DFT results

Cd knocked out of InP at −2.5% strain was studied in PBEsol Born-Oppenheimer dynamics, where its displacement energy Ed equals 7.00 eV.
Tl knocked out of InSb at −1% strain was studied in PBEsol Born-Oppenheimer dynamics, where its displacement energy Ed equals 5.60 eV.
Within VASP (LDA), GaAs (Tl knock-on, strain −0.5%) is found to have a displacement energy Ed of 12.3 eV, a threshold electron energy for displacement of 684 keV, a FP formation energy of 5.05 eV and a relaxation volume of the defect pair of -3.95 Å^3.
Within VASP (LDA), InAs (Tl knock-on, strain +2%) is found to have a displacement energy Ed of 7.68 eV, a threshold electron energy for displacement of 485 keV, a barrier for return to the original site of 0.359 eV and a relaxation volume of the defect pair of -8.03 Å^3.
indium ejected from its site in the GaAs lattice was studied in VASP (LDA), where its displacement energy Ed equals 11.0 eV, its threshold electron energy for displacement equals 409 keV, its barrier for return to the original site equals 0.373 eV and its relaxation volume of the defect pair equals -5.06 Å^3.
GaP (Cd knock-on, strain −2.5%) was studied in our DFT code (PBE, frozen lattice), where its displacement energy Ed equals 10.4 eV, its threshold electron energy for displacement equals 387 keV, its FP formation energy equals 7.38 eV and its barrier for return to the original site equals 3.05 eV.
GaAs (Al knock-on, strain +2.2%) was studied in PBEsol Born-Oppenheimer dynamics, where its displacement energy Ed equals 7.08 eV.
Within VASP (LDA), InAs (In knock-on, strain −2.5%) is found to have a displacement energy Ed of 9.35 eV, a barrier for return to the original site of 0.579 eV and a relaxation volume of the defect pair of -19.6 Å^3.